crystal, space group, case, method, remark, V/N [Å³/atom]
PdCo₃Ni₂, "P6̄m2, No. 187", -, HISS, "doubtful: the run may have ended in a false, metastable or unconverged electronic or spin state", 13.4
stannite ZnCu₂SiTe₄, "I4̄2m, No. 121", at 1.5 GPa, MS1, -, 25.6
ordered Si₀.₅Sn₀.₅, "Imm2, No. 44", at 2 GPa, r2SCAN, -, 27.7
Pb₃SnIr₂, "Pn3̄m, No. 224", -, HSE06, -, 23.3